formula; space group; theory; average volume per atom [A^3/atom]
ZrP2O6F2; P-3m1; vdW-DF-cx; 13.0